Calculated properties

* amorphous mixed oxide of indium, gallium and zinc in the atomic proportions 4:1:1, In atom (bonded to 5 O at 2.00 to 2.33 Å), defect-free quenched configuration #6: r2SCAN with semicore states (remark: such values missed their lab check, which had only other elements; a learned potential made the glass) ¹¹⁵In NMR quadrupolar coupling parameter C_Q 286 MHz
* acid attack by aqueous H₃O⁺ on the silicon nitride model cluster SiF₃-N(SiH₃)₂ with hydrolysis of its Si–N bond, 1 extra explicit H2O, 1 M etchant, associative mechanism: LC-ωPBE-D3(BJ)/SMD//B3LYP-D4 (remark: this method missed its lab check; the change with temperature is unreliable; with so few waters the barrier may be far off; ωB97M-V's Si-N barriers are far below those from measured etch rates) decadic logarithm of the Eyring–Polanyi rate per bond in s⁻¹ at 80 °C with etchant at 1 mol dm⁻³ -1.8, decadic logarithm of the Eyring–Polanyi rate per bond in s⁻¹ at 160 °C with etchant at 1 mol dm⁻³ -0.5
* RuAl (Pm3̄m, #221), Zr_Ru: r2SCAN meta-GGA (remark: not checked against measurements) defect formation energy of dissolved Zr, chemical potentials fixed by bulk Zr and bulk Ru 0.38 eV
* amorphous GaZnO_x (Ga/Zn = 1/1), Ga atom (bonded to 4 O; 2.96 Å from the defect) at an O vacancy (charge +2; the missing O was bonded to 4 Zn; nearest metals Zn at 1.8 Å, Zn at 2.1 Å, Zn at 2.4 Å, Zn at 2.5 Å and Ga at 3.0 Å): r2SCAN meta-GGA (remark: such values missed their lab check; a learned potential made the glass) NQCC C_Q for Ga-71 17.7 MHz, electric field gradient asymmetry parameter 0.28